Calculated properties

Task: estimate the DFT-LDA result for the (100) tetragonal SnFeCu2S4 surface in No. 121 (film 8.1 angstroms in thickness) (remark: not the ground state).
Answer: surface formation energy 1.04 J m-2

Q: What does HSE06 hybrid DFT give for the (11-20) rhombohedral Cu2NiCo surface in No. 166 (film 6.2 angstroms in thickness) (remark: doubtful: it includes the strain energy of another functional's geometry)?
A: The surface formation energy is 1.65 J m-2.

Q: What does HSE06 hybrid DFT give for the (0001) surface of Co3Al4 in R-3m (19.2 Å film) (remark: doubtful: it includes the strain energy of another functional's geometry)?
A: The surface formation energy is 1.83 J m-2.

Task: estimate the r2SCAN meta-GGA result for the (110) L21 AlCu2Mn surface (film 4.1 angstroms in thickness).
Answer: surface formation energy 1.53 J m-2